DFT results

[PBEsol] FeIr2Ni [I-4m2], (100) surface plane, 5.5 Å film: magnetic moment = 0.78 μB per atom
[optB88-vdW] HfNbMnCo [F-43m], (110) surface, 6.5 Å film: magnetic moment = 0.40 μB per atom
[optPBE-vdW] Y2Cr2CSi2 [C2/m], (100) surface plane, 8.5 Å film: magnetic moment = 0.56 μB per atom
[r2SCAN] RuIrCo3, film with its surfaces parallel to the (010) planes, about 7 Å thick (on the ordered crystal's own axes), with Rh for the outermost Co: magnetic moment = 0.87 μB per atom
[r2SCAN] Fe2IrRh6 [C2/m], (001) surface plane, 12.9 Å film: magnetic moment = 0.95 μB per atom
[r2SCAN] Mn3Sb2 [R-3m]: magnetic moment = 2.23 μB per atom
[PBEsol] La3Cr2N6 [I4/mmm], (101) surface plane, 3.7 Å film (remark: doubtful): magnetic moment = 0.27 μB per atom
[PBEsol] CeCuOS [P4/nmm], (100) surface plane, 5.8 Å film: magnetic moment = 0.25 μB per atom
[LDA] Mg4Co [C2/c], (001) surface, 3.9 Å film: magnetic moment = 0.17 μB per atom
[r2SCAN] VIr2 [I4_1/amd]: magnetic moment = 0.12 μB per atom
[PBEsol] Ti2Ni [I4/mmm], (001) surface plane, 14.4 Å film: magnetic moment = 0.35 μB per atom
[LDA] Hf2TiVTe8 [C2/m]: magnetic moment = 0.11 μB per atom